r2SCAN meta-GGA run on amorphous InGaZnO4, In atom (neighbours O at 2.05, 2.11, 2.15, 2.15 and 2.26 Å; nearest metal Zn at 3.02 Å; 3.24 Å from the defect) at interstitial H (charge 0; as H on metal; nearest metals Zn at 1.7 Å, Zn at 1.8 Å, In at 2.4 Å, Zn at 2.5 Å and In at 3.2 Å) (remark: a learned potential made the glass; this form is never the stable one in HSE06) finished: s-orbital spin population in the atom's PAW sphere = -0.001 electrons, p-projected spin density integrated over the atomic PAW sphere = -0.002 electrons, on-site d spin population (PAW sphere) = 0.000 electrons
rev-vdW-DF2 run on *CH₂C(O)N → *CH₂CN + *O over Cu(111) finished: C-O bond length in the transition state (breaking bond) = 1.89 Å, magnitude of the TS imaginary frequency with the slab atoms held fixed = 354 cm^-1, net atomic Bader charges summed over the adsorbate in the transition state = -1.40 e, zero-point energy correction to the forward activation energy = -0.08 eV
RPBE ΔSCF on r²SCAN+rVV10 geometries run on uncovered (111) face of CoSi₂ with a terminal silicon–cobalt–silicon trilayer, surface Si atom (bonded to Co, and to F and N of the adsorbate; 0.6 Å above the adsorbate-free surface's top heavy atom) beside reacted NF3 (split into N (on Co and Si) and 3 × F (on Si)), coverage 0.91 per nm² (remark: its lab check passed, but had no case like this; other products may be lower) finished: Si 2p3/2 core-level binding energy relative to E_F (calibrated against one experimental peak) = 100.39 eV, silicon 2p3/2 core-electron binding energy shift (ΔCEBE) from the same level in the substrate = 0.90 eV
r²SCAN + spin-orbit coupling run on Y₃Os (Pnma), r2SCAN structure, axes c < a < b finished: ρλ along the a axis at constant λ = 41.3 ×10⁻¹⁶ Ω m², ρ₀λ product along b (constant mean free path approximation) = 44.0 ×10⁻¹⁶ Ω m², resistivity–mean free path product for transport along c, constant-λ approximation = 35.1 ×10⁻¹⁶ Ω m², ρ_0λ from the directionally averaged conductivity in the constant-mean-free-path approximation = 39.8 ×10⁻¹⁶ Ω m²
ωB97M-V//r²SCAN+rVV10 run on α-cristobalite SiO2(101) with 4.9 single silanols per nm², reaction Ge-O-H* + Hf(NMe2)4 → Ge-O-Hf(NMe2)3* + HNMe2 (next cycle's ligand exchange; following O-H* + GeCl4 → O-GeCl3* + HCl and then O-GeCl3* + H2O → O-GeCl2(OH)* + HCl and then O-GeCl2(OH)* + H2O → O-GeCl(OH)2* + HCl and then O-GeCl(OH)2* + H2O → O-Ge(OH)3* + HCl; the grafted Ge is bonded to one O of the surface), 1.63 nm² cell (remark: not checked against measurements; includes a rearrangement after desorption; other bonds change too) finished: desorption energy of the gas-phase product = -0.07 eV
HSE06 on r²SCAN+rVV10 geometries run on wurtzite GaN doped with 33.3% Er on the cation sites, stress-free, one quasi-random Ga32Er16N48 cell (remark: this method missed its lab check; 4f levels left out) finished: calculated band gap E_g (counting any defect levels) = 3.10 eV
ωB97M-V//ωB97X-D3(BJ) run on the gas-phase dissociative electron attachment e⁻ + MoCl3(OtBu) → MoCl2(OtBu) + Cl⁻ (remark: not checked against measurements) finished: thermochemical onset at 0 K = -0.24 eV
r2SCAN meta-GGA run on TaNi₂Te₂ (Pnma), r2SCAN structure, axes b < a < c (remark: without dispersion, so weakly bound layers or chains may lie too far apart) finished: G/A (ballistic) across (001) = 0.0539 ×10¹⁵ S/m², G/A (ballistic) across (100) = 0.399 ×10¹⁵ S/m², G/A (ballistic) across (010) = 0.406 ×10¹⁵ S/m², G/A (ballistic) across (110) = 0.410 ×10¹⁵ S/m², G/A (ballistic) across (101) = 0.376 ×10¹⁵ S/m², G/A (ballistic) across (011) = 0.399 ×10¹⁵ S/m²
r2SCAN meta-GGA run on amorphous GaZnO_x (Ga/Zn = 1/1), O atom (neighbours Ga at 1.90 Å (which has 4 O), Zn at 1.95 Å (3 O), Zn at 2.03 Å (4 O), Zn at 2.14 Å (4 O); 3.86 Å from the defect) at an O vacancy holding one H (charge 0; as H on metal; the missing O was bonded to 2 Ga and 1 Zn; nearest metals Ga at 1.6 Å, Ga at 1.9 Å, Zn at 2.5 Å, Zn at 3.0 Å and Zn at 3.3 Å) (remark: not checked against measurements; a learned potential made the glass; this form is never the stable one in HSE06) finished: ¹⁷O isotropic hfcc = -27.6 MHz, ¹⁷O HFC tensor principal value of least magnitude = -18.8 MHz, ¹⁷O HFC tensor principal value of intermediate magnitude = -18.9 MHz, largest-magnitude principal value of the ¹⁷O hyperfine tensor = -45.1 MHz
PBEsol on HSE06 geometries run on sinoite (Si₂N₂O), copper dopant on a silicon site (Cu_Si), charge -1, spin 1, about C1 symmetry, nucleus: Cu with 1 O at 1.82 Å and 3 N at 1.87 to 1.91 Å, part of the defect and with the most spin (remark: not checked against measurements) finished: C_Q(⁶³Cu) = -49.8 MHz
DD-RSH-CAM run on c-BN, chlorine dopant on a nitrogen site (Cl_N) finished: minimum Cl–B interatomic distance in charge state -1 = 1.78 Å, Cl dopant offset from the lattice site at q = -1 = 0.01 Å, minimum Cl–B interatomic distance in charge state -2 = 1.77 Å, Cl dopant offset from the lattice site at q = -2 = 0.01 Å
rev-vdW-DF2 run on one Mo atom filling a single Sc vacancy 4.9 Å beneath the Al/Sc-terminated (111) facet of Al₃Sc (remark: this method missed its lab check on pure metals) finished: E_sub (Mo replacing Sc, solid Mo and Sc as references) = 1.48 eV